Fe10OF19 [Amm2] was studied in r²SCAN+U, where its magnetization M equals 0.03 μB/atom. Ba$_{2}$F$_{5}$ [Ibam] was studied in r²SCAN+rVV10, where its atomic volume equals 16.6 Å³ per atom. Within DFT-r2SCAN, TiO [P$\bar{6}$2m] is found to have a magnetization M of 0.00 μB/atom. A (001)-oriented surface of Sr$_{2}$GeO$_{4}$ [Pna2$_{1}$] was studied in DFT-r2SCAN, where its surface energy σ equals 0.90 J/m^2. ScMn$_{2}$Al$_{5}$ [I4/mmm] (NSP calculation) was studied in DFT-r2SCAN, where its bulk modulus K equals 115 GPa. PbSnTe2 [P4/mmm] was studied in HSEsol, where its ΔE$_{f}$ equals -0.35 eV per atom. Cu$_{2}$MgSiTeSe$_{3}$ [Cm] was studied in r²SCAN+rVV10 (remark: with most of the surface rearranged), where its Wulff area fraction of the main facet family equals 25 %. Bi4V2O11 [P21/c] was studied in DFT-HSE06, where its m*$_{DOS}$,e (HSE06) equals 1.09 mₑ, its N$_{v}$*K* (electrons, HSE06) equals 0.9, its m$_{e}$* (HSE06, lightest direction) equals 1.00 mₑ, its HSE06 electron effective mass along the heaviest direction equals 1.43 mₑ, its minimum vertical separation between the two lowest conduction bands near the CBM (HSE06) equals 0.05 eV and its assured Fermi surface complexity factor for electrons from HSE06 equals 0.9.